DFT results

Al2W2S7O (Imm2, orthorhombic) | AM05 (remark: doubtful: the cell and its end members may not have kept one structure) | energy of mixing from WAlO4 and WAlS4 in the Cmmm structure 43.79 meV/atom
W2Al2S5O3 (Imm2) | AM05 (remark: doubtful: the cell and its end members may not have kept one structure) | energy of mixing from WAlO4 and WAlS4 in the Cmmm structure 67.95 meV/atom